rocksalt LiH, (110) surface, 8.5 Å thin film; DFT (r2SCAN); ionization potential: 4.64 eV
tetragonal ZnF2, (001) surface, 6.3 Å thin film; DFT (PBE); ionization potential: 8.26 eV
orthorhombic SnO (Pnma, no. 62), two-dimensional crystal, 4L; rVV10; ionization potential: 5.07 eV [experiment: SnO (P4/nmm): ionisation energy 4.65 eV (film, p-type, measured in air, photoelectron spectroscopy in air)]
monoclinic Li2VO2F (C2/m, no. 12), (110) surface, 7.9 Å thin film; DFT (LDA); ionization potential: 3.50 eV
rhombohedral NaBiS2 (R-3m, no. 166), (11-20) surface, 4.0 Å thin film; DFT (PBEsol); ionization potential: 4.88 eV
rhombohedral Al2PAs (R3m, no. 160), (11-20) surface, 6.0 Å thin film; PBE+D3; ionization potential: 5.25 eV
theta-Al2O3, (001) surface, 16.5 Å thin film; BLYP; ionization potential: 6.37 eV
Tl2O (R-3m), sheet, 4 layers; r2SCAN+D3(BJ); ionization potential: 4.88 eV
hexagonal Na3Sb (P63/mmc), (0001) surface, 4.8 Å film; DFT (PBE); ionization potential: 2.77 eV [experiment: Na3Sb (P63/mmc): ionisation energy 3.1 eV (film, effective photoemission threshold of photocathode)]
rhombohedral Ga5P4As (R3m, no. 160), (11-20) surface, 5.8 Å thin film; DFT (PBEsol); ionization potential: 5.32 eV
cubic CdSe (F-43m, no. 216), (110) surface, 6.4 Å thin film; hybrid DFT (HSE06); ionization potential: 6.17 eV [experiment: CdSe (wurtzite, P63mc): ionisation energy 6.62 eV ((110) face, photothreshold)]
B1 SrTe, (110) surface, 4.8 Å thin film; DFT (PBE); ionization potential: 4.66 eV
monoclinic WSeS (C2/m, no. 12), two-dimensional crystal, 1 layer thick; PBE+D3(BJ); ionization potential: 5.31 eV
trigonal AlBN2 (P3m1, no. 156), (11-20) surface, 8.6 Å thin film; TPSS; ionization potential: 5.10 eV
monoclinic HfVO4 (P2_1/c, no. 14), (001) surface, 15.3 Å thin film; DFT (r2SCAN); ionization potential: 4.47 eV
GaTe, two-dimensional crystal; DFT (r2SCAN); ionization potential: 5.50 eV
MgO, (110) surface, 8.8 Å thin film; DFT (LDA); ionization potential: 4.93 eV [experiment: MgO (Fm-3m): ionisation energy 6.7 eV (MIES)]
MoSTe (R3m), sheet, 2 layers; RPBE (remark: doubtful); ionization potential: 3.26 eV
rhombohedral NaLaTe2 (R-3m, no. 166), (10-10) surface, 7.9 Å thin film; DFT (r2SCAN); ionization potential: 5.48 eV
tetragonal Ca4ZnO5 (I4/m, no. 87), (110) surface, 15.9 Å thin film; DFT (PBE); ionization potential: 3.61 eV
GaSe, two-dimensional crystal; DFT (LDA); ionization potential: 5.78 eV
AgInTe2 (I-42d), (110) surface, 6.7 Å film; DFT (PBE); ionization potential: 5.15 eV
trigonal Cd2SSe (P3m1, no. 156), (11-20) surface, 4.2 Å thin film; DFT (PBEsol); ionization potential: 6.03 eV
rhombohedral Sb2Se2Te (R3m, no. 160), two-dimensional crystal, 1 layer thick; PBE+D3(BJ) (remark: doubtful); ionization potential: 5.43 eV